Computed values

According to HSE, Sn2SbAsSTe4 [C2/m] (remark: doubtful: it includes the strain energy of another functional's geometry) has an energy of mixing from Sn2Sb2STe4 and Sn2As2STe4 in the P-3m1 structure of 2.958 meV/atom.